Within PBEsol, Ag12SiGeS2O16 (space group I-4m2) is found to have an average volume per atom of 13.4 Å³ per atom.

B20 AlPt was studied in PBEsol, where its average volume per atom equals 14.4 Å³ per atom.